First-principles data

| formula | space group | theory | result |
|---|---|---|---|
| MnPt12Zn3 | P4/mmm | r2SCAN + spin-orbit coupling | magnetic anisotropy constant K -0.34 MJ/m³; MCA energy -0.50 meV per magnetic atom |
| BiCrAsO6 | C2 | r2SCAN + spin-orbit coupling | magnetic anisotropy constant K 0.080 MJ/m³; MCA energy 0.054 meV per magnetic atom |
| ScMnGe | P-62m | r2SCAN + spin-orbit coupling | magnetic anisotropy constant K 0.25 MJ/m³; MCA energy 0.080 meV per magnetic atom |
| Hf2TiIn3 | Cmmm | r2SCAN + spin-orbit coupling | magnetic anisotropy constant K 0.32 MJ/m³; MCA energy 0.25 meV per magnetic atom |
| Ti2Mn3Ge | P63/mmc | r2SCAN + spin-orbit coupling | magnetic anisotropy constant K 0.17 MJ/m³; MCA energy 0.031 meV per magnetic atom |
| CuCoMnSe3 | P21/m | r2SCAN + spin-orbit coupling | magnetic anisotropy constant K 0.15 MJ/m³; MCA energy 0.057 meV per magnetic atom |
| Sc3Ni8Rh | R3m | r2SCAN + spin-orbit coupling | magnetic anisotropy constant K 0.16 MJ/m³; MCA energy 0.018 meV per magnetic atom |
| Hf2Co2Si | Cmmm | r2SCAN + spin-orbit coupling | magnetic anisotropy constant K 0.91 MJ/m³; MCA energy 0.22 meV per magnetic atom |
| ScGaCr2O6 | R3 | r2SCAN + spin-orbit coupling | magnetic anisotropy constant K 0.015 MJ/m³; MCA energy 0.0047 meV per magnetic atom |
| Ni3Cu | Pmm2 | r2SCAN + spin-orbit coupling | magnetic anisotropy constant K 0.19 MJ/m³; MCA energy 0.017 meV per magnetic atom |
| CoNi2Pt3 | Cmmm | r2SCAN + spin-orbit coupling | magnetic anisotropy constant K 4.20 MJ/m³; MCA energy 0.69 meV per magnetic atom; anisotropy field 14 T; hardness parameter κ 3.04; theoretical maximum energy product 113 kJ/m³ |
| AgCr2S4 | C2/m | r2SCAN + spin-orbit coupling | magnetic anisotropy constant K 0.017 MJ/m³; MCA energy 0.0070 meV per magnetic atom |